{"formula": "Ag₅Sn₂", "sg": "C2/c, No. 15", "xc": "DFT (r2SCAN)", "magnetic moment per atom [μB per atom]": 0.00}
{"formula": "La₃Ta₂N₆", "sg": "I4/mmm, No. 139", "xc": "DFT (r2SCAN)", "magnetic moment per atom [μB per atom]": 0.00}
{"formula": "Na2CuTaSe4", "sg": "P-42m", "xc": "DFT (r2SCAN)", "magnetic moment per atom [μB per atom]": 0.00}
{"formula": "YBO₃", "sg": "Cmcm, No. 63", "xc": "DFT (r2SCAN)", "magnetic moment per atom [μB per atom]": 0.00}
{"formula": "Pb15Zr16OsO48", "sg": "P1", "xc": "DFT (r2SCAN)", "remark": "the magnetic order is undecided", "magnetic moment per atom [μB per atom]": 0.03}
{"formula": "γ-Cu₅Zn₈", "xc": "DFT (r2SCAN)", "magnetic moment per atom [μB per atom]": 0.00}
{"formula": "Ba15MnP48", "sg": "P1", "xc": "r2SCAN+rVV10", "remark": "the magnetic order is undecided", "magnetic moment per atom [μB per atom]": 0.08}
{"formula": "HfNbSn", "sg": "Cmce, No. 64", "xc": "DFT (r2SCAN)", "magnetic moment per atom [μB per atom]": 0.00}